Calculated properties

DFT (PBEsol) predicts that a (111)-oriented SrTiO$_3$/CaZrO$_3$ perovskite superlattice (2 and 2 cation planes in turn, stress-free, space group R3, pseudocubic axes a ≤ b ≤ c, single domain at 0 K and fixed strain) (remark: the same calculation in r2SCAN+rVV10 missed its lab check; the cell is polar, so this may be a frozen ferroelectric's response; omits the quantum motion that keeps real SrTiO3 non-polar) has a permittivity between fields of ±1 MV/cm (normal to the layers) of 37.7, a polarization induced by 1 MV/cm (normal to the layers, in the stiffer sense) of 3.11 μC/cm², an energy density stored at 1 MV/cm (normal to the layers, in the stiffer sense) of 1.54 J/cm³, a polarization induced by 1 MV/cm (normal to the layers, in the softer sense) of 3.39 μC/cm² and an energy density stored at 1 MV/cm (normal to the layers, in the softer sense) of 1.72 J/cm³.

LAK on r2SCAN geometries predicts that an In atom (bonded to 6 O at 2.10 to 2.24 Å) in a-InGaZnO$_4$ (cooling rate 3 K/ps) (quenched structure 4, no defects) (remark: such values missed their lab check, which had only other elements; a learned potential made the glass; the sign means little, as η is near 1) has a quadrupole coupling C_Q of ¹¹⁵In of -131 MHz.